Calculated properties

At the GGA-PBE level, RuPdNi<sub>2</sub>Ge<sub>4</sub> in Pm (+2.25% biaxial strain in the (100) plane, other dimensions held) shows a density of states N(E) averaged over approximately E<sub>F</sub> ± 0.2 eV of 0.421 states/eV per atom, an elastic strain energy of 12.09 meV/atom and a ⟨σ<sub>∥</sub>⟩ (tension positive) of 5.608 GPa.

According to WC, NiCuAl<sub>3</sub> in P3m1 has a density of states N(E) averaged over approximately E<sub>F</sub> ± 0.2 eV of 0.202 states/eV per atom.

According to GGA-PBEsol, LiGaGe in P6<sub>3</sub>mc (-2% biaxial strain in the (0001) plane) (remark: doubtful) has a density of states N(E) averaged over approximately E<sub>F</sub> ± 0.2 eV of 0.061 states/eV per atom.

At the GGA-PBE level, an isolated sheet of SnSSe (on the lattice of WSSe) shows a density of states N(E) averaged over approximately E<sub>F</sub> ± 0.2 eV of 0.651 states/eV per atom.